Calculated properties

We ran PBEsol on r²SCAN geometries on Ru on Si's site in Pd2Si (space group P-62m) (the lowest of the inequivalent sites) and found that its local magnetic moment on Ru is 0 μB.